With HSE06 ΔSCF on r2SCAN+rVV10 geometries, we obtain for a surface O atom (bonded to 3 Hf, and to Zr of the adsorbate; 0.4 Å below the adsorbate-free surface's top heavy atom) beside intact adsorbed Zr(NMe2)4 on clean monoclinic HfO2(-111) surface (coverage 0.76 per nm²) (remark: its lab check passed, but had no case like this) a core-level O 1s binding energy (from the vacuum level of the adsorbate-free surface, calibrated to one measured line) of 535.24 eV and a core-level O 1s binding-energy shift (relative to the substrate's own line) of -0.25 eV.